At the r2SCAN meta-GGA level, InBO3 (R32, No. 155) shows an electronic permittivity of 3.44, a lowest optical vibration of 177 cm⁻¹, a highest vibration at Γ, with the longitudinal shift of 1379 cm⁻¹ and a total width of the hyperbolic ranges of 353 cm⁻¹.
At the r2SCAN+rVV10 level, RbAgAu2Te2 (C2/m, No. 12) shows a density of 7.07 g/cm³, an energy above competing phases of 68 meV/atom and a cohesive energy of 3.13 eV/atom.
According to r2SCAN+rVV10, NaLaBiSb (P4/nmm, No. 129) has an energy of formation of -0.90 eV/atom.
At the r2SCAN meta-GGA level, HoIn9 (Cmmm, No. 65) (remark: 4f moments left out) shows a net moment of 0.00 μB/atom.
According to r2SCAN+rVV10, Nd2Sb3Te (P4mm, No. 99) (remark: 4f moments left out) has a net moment of 0.00 μB/atom.
Measurements on Mg3As2 (phase not stated) find a density of 3.15 g/cm³ (298 K). At the r2SCAN meta-GGA level, beta-Mg3As2 (P-3m1, No. 164) shows a density of 3.49 g/cm³, an energy above competing phases of 31 meV/atom and a cohesive energy of 2.94 eV/atom.
According to r2SCAN meta-GGA, NaLi2NbS4 (I-42m) has a shear modulus of 8.9 GPa and a Young's modulus of 24.1 GPa.
At the r2SCAN+rVV10 level, Cs3AsO4 (Pnma) shows a density of 4.88 g/cm³, an energy above competing phases of -182 meV/atom and a cohesive energy of 4.02 eV/atom.
According to r2SCAN+rVV10, Hf2GeTe2 (R3m, No. 160) has an energy of formation of -0.82 eV/atom.
At the r2SCAN meta-GGA level, Sr7Ge2Te2S7 (Pmn21) shows an energy of formation of -1.91 eV/atom.
At the r2SCAN+rVV10 level, In3SeBr3 (P21, No. 4) shows an energy of formation of -0.69 eV/atom.
At the HSE06 hybrid DFT level, MgTa2O3N2 (C2/m) shows a theoretical least direct gap of 2.80 eV.
At the Boltzmann equation in r2SCAN+rVV10 level, RbI3 (Pnma, No. 62) (temperature: 300) shows a mean lattice thermal conductivity at 300 K by the Boltzmann equation in r2SCAN of 0.27 W/(m K), a lattice thermal conductivity in its worst direction at 300 K by the Boltzmann equation in r2SCAN of 0.23 W/(m K) and a ratio of the best direction's lattice thermal conductivity to the worst's at 300 K by the Boltzmann equation in r2SCAN of 1.34.
According to r2SCAN meta-GGA, Rb2IrAs2 (Amm2, No. 38) has a theoretical least direct gap of 0.14 eV.
At the r2SCAN meta-GGA level, I-Cu2WSe4 shows a net moment of 0.00 μB/atom.
According to r2SCAN meta-GGA, Li5CuSi2 (P-4m2, No. 115) has an energy of formation of -0.24 eV/atom.